Simulation summary

1. LiSc4Pt3 (space group I4/mmm), (114) surface, slab: large: RPBE DFT (RPBE) adsorption energy for S* -2.88 eV
2. Ni3Si2(111) surface (space group Cmcm, #63), slab: large: RPBE DFT (RPBE) adsorption energy for S* -1.44 eV
3. PrNiSi2(001) surface (space group Cmcm, #63), slab: large: RPBE DFT (RPBE) adsorption energy for S* -1.81 eV
4. Mn4FeGe3(0001) surface (space group P-31m, #162), slab: large: RPBE DFT (RPBE) adsorption energy for S* -1.34 eV
5. epsilon-tricopper antimonide(001) surface (space group Pmmn, #59): RPBE DFT (RPBE) adsorption energy for S* -0.62 eV
6. Ca2MgCu2 (space group C2/c, #15): RPBE (remark: −2.53 eV on another face) DFT (RPBE) adsorption energy for S* -2.26 eV
7. Nd2Zn15Ge2(10-11) surface (space group R-3m, #166), slab: large: RPBE (remark: relaxed again to a volume 8% larger than its try's) DFT (RPBE) adsorption energy for S* -1.66 eV
8. CaMgPt2P2(102) surface (space group Pmc2_1, #26), slab: large: RPBE DFT (RPBE) adsorption energy for S* -1.148 eV
9. Heusler Co2NbAl(110) surface (space group Fm-3m, #225), slab: large: RPBE DFT (RPBE) adsorption energy for S* -2.74 eV
10. Pd4CuGaP(001) surface (space group P4/mmm, #123): RPBE DFT (RPBE) adsorption energy for S* -0.51 eV